First-principles data

FeIr3 [P6_3/mmc, #194] was studied in r2SCAN, where its volume equals 14 Å³/atom. Within r2SCAN, Co2Ge3S8 [P-4, #81] is found to have a volume of 22 Å³/atom.